Computed values

formula; case; functional; remark; passivation reaction energy (negative if exothermic) exchanging atoms with fcc Al and hcp Hf (Fermi level at mid-gap of amorphous InGaZnO4) [eV]
complex of an O vacancy and 2 substitutional Al (replacing 2 neighboring Hf) close to the amorphous HfO2/amorphous InGaZnO4 interface; distance from interface 1 into the amorphous HfO2: 5.7 Å; HSE06; "one site in one model; a lower structure may be missing; includes a wider rearrangement of the stack; a hybrid's energy for a metal is a doubtful reference; not checked against measurements"; 6.24